Simulation summary

* MnPt4 [I4/m]: SevenNet-l3i5 (machine-learned potential) (remark: not the ground state; without LO-TO splitting) highest zone-center phonon 210 cm⁻¹
* D03 Fe3Si, -2.4% uniaxial strain along [001], other dimensions held: HISS (remark: doubtful; without LO-TO splitting) highest zone-center phonon 349 cm⁻¹